Calculated properties

## gaseous MoI5⁻, triplet, anion of: molybdenum pentaiodide
ωB97X-D3(BJ) results
shortest Mo–I bond length (central atom to ligand): 2.585 angstrom
longest center-to-ligand Mo–I distance: 2.688 angstrom
min ∠I-Mo-I: 90 degrees
maximum I-Mo-I angle: 180 degrees

## gaseous MoI5
PBE0-D3(BJ) results
smallest Mo-I interatomic distance, central atom to ligand: 2.526 angstrom
largest Mo-I separation between central Mo and a ligand I: 2.642 angstrom
IAO charge on the central Mo: 0.65 e
Bader charge of the central Mo atom: 1.30 e